With r²SCAN, we obtain for Co₈GaHf₃ in #160 a density of states at the Fermi level of 0.87 per eV per atom. With r²SCAN, we obtain for Ir-193 Moessbauer spectrometry of IrPdTa₂ in #123 an iridium isomer shift referenced to metallic iridium of 1.02 mm/s. With r²SCAN shifted to the HSE06 gap, we obtain for SrZrO3 in R-3 an optical absorption edge at 1 μm⁻¹ (direct transitions only) of 6.45 eV, a calculated optical absorption onset relative to E_g of 0.12 eV, an optical absorption edge at 10 μm⁻¹ (direct transitions only) of 6.62 eV, an α_direct at λ = 589 nm of 0.00 per μm and an ideal PCE at 0.5 μm absorber thickness (direct transitions only) of 0.0 %. With r²SCAN, we obtain for C₁₃H₁₀ClFO₃S₂ in #2 a r2SCAN band gap before spin-orbit correction of 2.70 eV. Calculations on BiEuFO₂ in #11 with r²SCAN yield a density of states at the Fermi level of 0.90 per eV per atom. Calculations on C₇H₁₄ClNS₂Sn in #2 with r²SCAN+rVV10 shifted to the HSE06 gap yield an optical absorption edge at 1 μm⁻¹ (direct transitions only) of 4.64 eV, a calculated optical absorption onset relative to E_g of 0.09 eV, an optical absorption edge at 10 μm⁻¹ (direct transitions only) of 4.69 eV, an α_direct at λ = 589 nm of 0.00 per μm and an ideal PCE at 0.5 μm absorber thickness (direct transitions only) of 0.0 %. With r²SCAN, we obtain for AlNb₃Ti₄ in #123 an unscreened Drude plasma energy of 3.32 eV, a lowest bare plasma energy over all polarisations of 3.26 eV, a lowest plasmon energy of 18.39 eV, a localized surface plasmon resonance quality factor −ε_1/ε_2 at 633 nm of 0.41, a solar-weighted absorptance of an optically thick sample of 34 % and a fraction of daylight transmitted by a 10-nm-thick film of 24 %. Calculations on CrMgO₁₂P₄ in #15 with r²SCAN+U yield a mean Bader effective charge Q_B of Mg of 1.80 e, a mean Bader effective charge Q_B of Cr of 1.59 e, a mean Bader effective charge Q_B of P of 3.89 e and a mean Bader effective charge Q_B of O of -1.58 e.